First-principles data

Formula; Symmetry; Method; Average of the 13 shortest interatomic distances from the Co site [Å]
monoclinic Co₈GeSi₃; Pm; PBEsol; 2.505
Co2CuAl5; Pm; PBEsol; 2.661